{"formula": "hafnium zirconate", "sg": "Pc, No. 7", "case": "lanthanum substituting for zirconium, net spin 2 μB at charge +1 and 1 μB at charge 0", "xc": "HISS", "remark": "the same atoms are lower as another defect; such values missed their lab check", "vertical emission energy if radiative (electron capture at charge +1) [eV]": 4.05}
{"formula": "beta-gallium sesquioxide", "sg": "C2/m, No. 12", "case": "selenium substituting for oxygen, on the O site with 4 Ga neighbours at a mean 2.01 Å, net spin 0 μB at charge +6 and 1 μB at charge +5", "xc": "HISS", "remark": "it has rearranged away from the named sites; one charge is never the lowest (negative U); an unsure charge correction; such values missed their lab check", "vertical emission energy if radiative (electron capture at charge +6) [eV]": 1.17}
{"formula": "rutile titanium(IV) oxide", "case": "copper substituting for titanium, net spin 3 μB at charge 0 and 2 μB at charge -1", "xc": "HSE06", "remark": "the same atoms are lower as another defect; depends on the cell's size; such energies were too low in their lab check", "vertical emission energy if radiative (electron capture at charge 0) [eV]": 1.86}
{"formula": "α-aluminum(III) oxide", "sg": "R-3c, No. 167", "case": "defect pair of fluorine substituting for oxygen and a vacant oxygen site, net spin 1 μB at charge 0 and 0 μB at charge -1", "xc": "DD-r2SCAN", "remark": "such values missed their lab check", "vertical emission energy if radiative (electron capture at charge 0) [eV]": 0.41, "vertical photoionization energy (electron release from charge -1) [eV]": 3.22, "vertical emission energy if radiative (hole capture at charge -1) [eV]": 6.93, "vertical photoionization energy (hole release from charge 0) [eV]": 9.74}
{"formula": "bixbyite In2O3", "sg": "Ia-3", "case": "C on O's site, net spin 1 μB at charge +5 and 0 μB at charge +4, in a metastable form at charge +4", "xc": "HSE06", "remark": "it has rearranged away from the named sites; one charge is never the lowest (negative U); the same atoms are lower as another defect; an unsure charge correction; the host also self-traps holes; such energies were too low in their lab check", "vertical emission energy if radiative (hole capture at charge +4) [eV]": 0.67}
{"formula": "rutile germanium(IV) oxide", "case": "osmium substituting for germanium, net spin 3 μB at charge +1 and 2 μB at charge 0", "xc": "HISS", "remark": "the spin is unsure; such values missed their lab check", "vertical emission energy if radiative (electron capture at charge +1) [eV]": 2.06, "vertical photoionization energy (electron release from charge 0) [eV]": 3.63, "vertical emission energy if radiative (hole capture at charge 0) [eV]": 1.41, "vertical photoionization energy (hole release from charge +1) [eV]": 2.98}
{"formula": "zinc-blende SiGe", "sg": "F-43m, No. 216", "case": "defect pair of phosphorus substituting for germanium and a vacant silicon site, an ordered alloy, net spin 0 μB at charge +1 and 1 μB at charge 0", "xc": "HISS", "remark": "such values missed their lab check", "vertical emission energy if radiative (electron capture at charge +1) [eV]": 0.97, "vertical photoionization energy (electron release from charge 0) [eV]": 1.27, "vertical emission energy if radiative (hole capture at charge 0) [eV]": 0.08, "vertical photoionization energy (hole release from charge +1) [eV]": 0.38}
{"formula": "antiferrodistortive strontium titanium trioxide", "case": "copper substituting for titanium, net spin 2 μB at charge -1 and 1 μB at charge -2", "xc": "DD-r2SCAN", "remark": "depends on the cell's size; may include a distortion of the host itself; such values missed their lab check", "vertical emission energy if radiative (electron capture at charge -1) [eV]": 1.12, "vertical photoionization energy (electron release from charge -2) [eV]": 3.09, "vertical emission energy if radiative (hole capture at charge -2) [eV]": 0.66, "vertical photoionization energy (hole release from charge -1) [eV]": 2.63}